Q: What does transition-state theory on HSE06-D3(BJ)//r²SCAN+rVV10 give for the reaction Ru(tmm)(CO)3 → Ru(tmm)(CO)2* + CO (Ru(tmm)(CO)3 = tricarbonyl(trimethylenemethane)ruthenium) at a full inhibitor layer of butyltrihydroxysilane (bound by Si(nBu)(OH)3 + NH2* → SiC4H11O3* + NH3; 3.4 per nm²), less one molecule per cell, on a-Si₃N₄ slab terminated by NH₂ (4.3 nm⁻²) and NH (4.3 nm⁻²) (A = 1.16 nm², P = 10 Pa) (remark: not checked against measurements; its edge-sharing tetrahedra may be unusually reactive; one patch of a glass that a learned potential made; the reference layer relaxed to a lower form; the slab has a lower form; with estimated vibrations)?
A: The base-10 logarithm of the per-site net rate in s⁻¹ at 150 °C, assuming no competing reactions is -20.0, the base-10 logarithm of the per-site net rate in s⁻¹ at 250 °C, assuming no competing reactions is -16.3 and the base-10 logarithm of the per-site net rate in s⁻¹ at 350 °C, assuming no competing reactions is -13.7.

Task: estimate the ωB97M-V//ωB97X-D3(BJ) result for the gas-phase dissociative ionization e⁻ + Si(OMe)2(OtBu) → Si(OMe)(OtBu)⁺ + OCH3 + 2 e⁻ (remark: not checked against measurements).
Answer: minimum energy thermochemically required for the reaction at 0 K 10.91 eV

Task: estimate the RPBE result for Sc at the Σ5 (310)[001] symmetric tilt grain boundary in fcc Cu (one solute atom per 0.81 nm²) (remark: only its sign in r2SCAN was checked against measurements).
Answer: Rice-Wang change in cleavage work per impurity atom (negative when embrittling), impurity at its minimum-energy site on either cleaved surface 0.81 eV

Task: estimate the r2SCAN meta-GGA result for Al diffusing by the vacancy mechanism in Ti₂CN (I4₁/amd) (ordered alloy, substitutional on the Ti site, paired with a Ti vacancy) (remark: this method missed its lab check; diffusion in real samples may be far faster).
Answer: equilibrium-vacancy diffusion activation energy with μ_Ti set to bulk Ti 9.84 eV

Q: What does HSE06 on r²SCAN geometries give for an O atom (bonded to 4 In at 2.09 to 2.35 Å) in amorphous In2O3 (defect-free, quenched sample 3) (remark: such values missed their lab check; a learned potential made the glass)?
A: The NQCC C_Q for ¹⁷O is -3.89 MHz.

Task: estimate the ωB97M-V//ωB97X-D3(BJ) result for gaseous FeCl(CO)4⁺ (cation of: tetracarbonylchloroiron) (remark: a ground state's spin is unsure).
Answer: lowest-energy spin multiplicity 1

Q: What does PBE0-D3(BJ)//ωB97X-D3(BJ) give for gaseous Se(iPr)2 (name: diisopropylselenium) (remark: not checked against measurements)?
A: The adiabatic ionisation energy is 7.74 eV.

Task: estimate the DFT (PBEsol) result for w-GaN:Gd with Gd at 8.33% of cation sites ((0001) epitaxial film, biaxial strain of -3%, alloy modelled by one Ga₄₄Gd₄N₄₈ SQS, spatially uniform P reversal passing through hexagonal BN-like layers) (remark: not checked against measurements).
Answer: energy barrier for polarization reversal 565.2 meV per formula unit and energy of the switched state referenced to the as-built state, dopants staying on the same sites 0.2 meV per formula unit

Q: What does r2SCAN meta-GGA give for an O atom (bonded to 1 Ga and 2 Zn; 3.06 Å from the defect) at an O vacancy (charge +2; the missing O was bonded to 1 Ga and 3 Zn; nearest metals Zn at 1.8 Å, Ga at 2.0 Å, Zn at 2.8 Å, Zn at 2.8 Å and In at 3.5 Å) in low-density amorphous InGaZnO₄ (5.24 g/cm³) (remark: such values missed their lab check; a learned potential made the glass; includes a lasting rearrangement of the glass)?
A: The NQCC C_Q for ¹⁷O is 4.81 MHz and the EFG asymmetry parameter η is 0.63.

Task: estimate the harmonic transition-state theory on r²SCAN+rVV10//rev-vdW-DF2 result for dissociation of adsorbed cyclo[CCH₂CH₂CHCHCH₂CHCH] into cyclo[CCCH₂CH₂CHCHCH₂CH]* and H* on Rh(211) (remark: the same calculation in rev-vdW-DF2 missed its lab check on barriers; the slab's lower magnetic state isn't used).
Answer: log10 kf(200 °C) in s⁻¹ 9.2, log10 kf(300 °C) in s⁻¹ 10.0, log10 kf(400 °C) in s⁻¹ 10.5 and log₁₀(k_−1/s⁻¹), reverse step, per site with θ = 1 for each reacting adsorbate, T = 300 °C 5.9

Task: estimate the scalar-relativistic r²SCAN result for the cesium–lutetium neutral-atom pair in isolation (lowest-energy spin-unrestricted solution found).
Answer: twice the total spin projection (2S_z) at 1.1 Å 0.00, twice the total spin projection (2S_z) at 1.2 Å 0.00, twice the total spin projection (2S_z) at 1.3 Å 2, twice the total spin projection (2S_z) at 1.8 Å 2, twice the total spin projection (2S_z) at 2 Å 2 and twice the total spin projection (2S_z) at 2.2 Å 2

Q: What does ωB97M-V//ωB97X-D3(BJ) (ωB97X-V for some structures) give for the reactant complex of the gas-phase ligand exchange Ni(tmeda)Cl2 + Si2H6 → NiH(tmeda)Cl + SiH3SiH2Cl (triplet; tmeda: tetramethylethylenediamine) (remark: not checked against measurements)?
A: The enthalpy relative to the separated reactants at 298 K is -25.5 kJ/mol.

Task: estimate the DFT-LDA result for HfO₂ (polar orthorhombic Pca2₁) doped with Er on 6.25% of the cation sublattice and charge-balanced by vacancies on 1.56% of O sites (Hf₃₀Er₂O₆₃ SQS (one configuration), (111) film, in-plane strain -2% biaxial, single domain, long axis labelled 1, polarization axis labelled 3 with its sense taken from the fluorite parent) (remark: not checked against measurements).
Answer: second-order elastic constant C44 91 GPa, second-order elastic constant C55 96 GPa and second-order elastic constant C66 135 GPa

Task: estimate the CCSD(T)//ωB97X-D3(BJ) result for the gas-phase dissociation Ru(CO)(CNMe) → Ru(CO) + CNMe (CNMe: methyl isocyanide) (remark: not checked against measurements; some of this molecule's thresholds have a large triples correction; a ground state's spin is unsure).
Answer: bond cleavage energy at 0 K 1.98 eV

Q: What does rev-vdW-DF2 give for ScHI₂* + H* -> ScI₂* + H₂* on Al/Sc-terminated Al₃Sc (111) (remark: this method puts whole depositions too far uphill)?
A: The reaction energy relative to isolated adsorbed species, without coadsorbate interactions is 0.53 eV.

Task: estimate the DFT (PBEsol) result for Pca2₁ Hf₀.₅Zr₀.₅O₂ with Ga on 12.5% and Nb on 12.5% of the cation sites (cell relaxed to zero stress, single Hf₁₂Zr₁₂Ga₄Nb₄O₆₄ SQS, all units switched together via the tetragonal structure) (remark: not checked against measurements; the tetragonal structure is distorted).
Answer: energy barrier for polarization reversal 16.0 meV per formula unit, energy of the switched state referenced to the as-built state, dopants staying on the same sites -9.7 meV per formula unit and spontaneous polarisation along c, taken as half the switched charge 35.8 μC cm⁻²

Q: What does HSE06 hybrid DFT give for an interstitial H atom in 2H-molybdenum disulfide (2H polytype, at the measured lattice, charge +1, C3v symmetry, local vibrational mode: the highest of 2, mainly a stretch of S-H)?
A: The harmonic wavenumber is 2495 cm^-1.

Q: What does r²SCAN+rVV10 give for wurtzite AlN with Cr on 50% of the cation sites (stress-free, one quasi-random Al24Cr24N48 cell) (remark: an electronic state is unsure)?
A: The crystallographic density is 4.186 g/cc.

Task: estimate the HSE06 hybrid DFT result for Pb on Mg's site in MgO (Fm-3m) (remark: a charge may not be stable).
Answer: 0–0 transition energy for electron capture starting from charge state +1 3.44 eV, dFC (electron capture, initial charge state +1) 1.22 eV, mean phonon energy of the q → q − 1 electron-capture transition with q = +1 85 meV, HR factor S, lower limit (e⁻ capture, charge state +1) 14.4, classical nonradiative multiphonon (NMP) barrier for electron capture in charge state +1 1.01 eV and luminescence band maximum for radiative capture of an electron by the defect with charge +1 2.22 eV

Q: What does ωB97M-V//ωB97X-D3(BJ) give for the gas-phase dissociation AlCl(NEt2)⁺ → Al(NEt2) + Cl⁺ (remark: not checked against measurements)?
A: The fragmentation energy at 0 K is 9.90 eV.

Task: estimate the HSE06 hybrid DFT result for an As dopant on an Al site in wurtzite aluminum nitride (P6₃mc) (uncharged).
Answer: separation between the arsenic atom and each of its 3 nearest nitrogen atoms 1.92 Å, spring constant along the As–N axis for each of the 3 nearest N atoms 10.0 eV/Å², separation between arsenic and its 4th closest neighboring nitrogen atom 2.69 Å and As–N stretching force constant for the 4th nearest N atom 0.6 eV/Å²

Task: estimate the r²SCAN on r²SCAN+rVV10 geometries result for a Cl atom (in Cl4W; bonded to W, and to Mo of the surface; one of 2 alike) of the adsorbed product of the step WCl5 → WCl4* + Cl* on clean Mo(110) (surface concentration Γ = 0.89 nm⁻²) (remark: the product may have lower forms).
Answer: ground-state q_Bader(Cl) -0.61 e, final-state Bader charge of Cl, including the core-hole charge -0.06 e, Bader electron gain ΔN of the adsorbate in response to core ionization (overestimates the transferred charge) 0.71 and initial-state Cl 2p3/2 CLS range over like atoms (max − min) 0.09 eV

Q: What does a collision-limit estimate on ωB97M-V//PBE0-D3(BJ) give for the gas-phase reaction YCp2(OH) → YCp2 + OH (remark: not checked against measurements)?
A: The upper limit of log10 k∞ (k∞ in s⁻¹) at 200 °C is -41.9, the upper limit of log10 k∞ (k∞ in s⁻¹) at 300 °C is -31.6 and the upper limit of log10 k∞ (k∞ in s⁻¹) at 400 °C is -24.4.

Task: estimate the detailed balance with unit sticking on RPBE//rev-vdW-DF2 result for CH₃NCCH₂ adsorption on Si-terminated MnP-type RhSi(011), axes ordered b < a < c (remark: the same calculation in rev-vdW-DF2 missed its lab check on binding energies).
Answer: log10(kd/s⁻¹) for desorption at 200 °C 6.5, log10(kd/s⁻¹) for desorption at 300 °C 8.6 and log10(kd/s⁻¹) for desorption at 400 °C 10.1

Task: estimate the CCSD(T)//PBE0-D3(BJ) result for the gas-phase reaction VCl3(OtBu) → VCl3 + OtBu (remark: not checked against measurements; the program warned about an electronic state).
Answer: bond dissociation enthalpy at 298 K 369.1 kJ/mol

Task: estimate the rev-vdW-DF2 result for O* + NH₂* → OH* + NH* on Si-terminated C54-structured TiSi₂(111) (remark: not checked against measurements).
Answer: reaction energy relative to isolated adsorbed species, without coadsorbate interactions 0.54 eV

Task: estimate the RPBE on r²SCAN geometries result for slip by 1/2[1-11] on (110) in MoSi2 (I4/mmm) (between atomic planes 2.28 Å apart, under 2% compressive biaxial strain in the plane) (remark: not checked against measurements).
Answer: γ_usf with in-plane atomic positions held fixed and relaxation along the plane normal 2315 mJ/m²

Q: What does DFT-LDA give for antipolar orthorhombic (Pbca) Hf0.5Zr0.5O2 with Si on 3.12% of the cation sites (stress-free, one quasi-random Zr16Hf15SiO64 cell) (remark: not checked against measurements)?
A: The theoretical electronic band gap (counting any defect levels) is 3.69 eV.

Q: What does r2SCAN meta-GGA give for a Ga atom (bonded to 6 O; 3.74 Å from the defect) at an O vacancy holding one H (charge -1; as H on metal; the missing O was bonded to 3 In and 1 Ga; nearest metals Ga at 1.7 Å, In at 1.8 Å, In at 2.5 Å, Ga at 3.6 Å and Ga at 3.7 Å) in In-Ga-O in the amorphous phase (In:Ga at. ratio 1:1) (remark: not checked against measurements; a learned potential made the glass; metals trap two of the electrons, and in HSE06 such forms are almost never as stable as charge +1; without the cell's charged background, about 0.2 eV higher per unit of positive charge; with the core hole its sign may differ)?
A: The initial-state Ga 1s core-level binding energy shift relative to the Ga average in the defect-free film is 0.31 eV and the initial-state Ga 1s core-level shift (CLS) from the same atom's binding energy in the pristine structure is 0.03 eV.

Q: What does ωB97M-V//ωB97X-D3(BJ) give for the gas-phase dissociation Al(tBu)Cl2⁺ → AlCl2 + tBu⁺ (remark: not checked against measurements)?
A: The fragmentation energy at 0 K is 1.04 eV.

Q: What does r²SCAN+rVV10//rev-vdW-DF2 give for the surface reaction CCHOH_ads → CCHO_ads + H_ads on single-crystal Ir(111) (remark: the same calculation in rev-vdW-DF2 missed its lab check)?
A: The activation barrier relative to the adsorbed reactant is 0.64 eV.

Task: estimate the rev-vdW-DF2 result for N adatom overlayer on Ru(101̄5) (cell cross-section 1.35 nm^2).
Answer: surface work function at 0.7 adsorbates/nm² 4.96 eV, mean net charge per adsorbate from Bader analysis, coverage 0.7 per nm² -0.88 e, surface work function at 3.0 adsorbates/nm² 5.33 eV, mean net charge per adsorbate from Bader analysis, coverage 3.0 per nm² -0.87 e, surface work function at 5.9 adsorbates/nm² 5.65 eV and mean net charge per adsorbate from Bader analysis, coverage 5.9 per nm² -0.85 e